DFT results

Task: estimate the PBEsol result for the (1 1 0) surface plane of intermetallic RuCoAl2 [#225] (thickness t = 6.2 Å).
Answer: surface energy 2.54 J/m²

Q: What does PBE give for the (100) surface of IrPdSi2 [Pmn21] (5.2 Å film)?
A: The surface energy is 1.79 J/m².

Q: What does PBE give for the (1 0 0) surface plane of LuNi2B2C [#139] (thickness t = 5.2 Å)?
A: The surface energy is 2.24 J/m².

Q: What does PBEsol give for the (11-20) surface plane of Ga4AlSb5 (gallium aluminum antimonide) [#160] (thickness t = 6.5 Å)?
A: The surface energy is 0.59 J/m².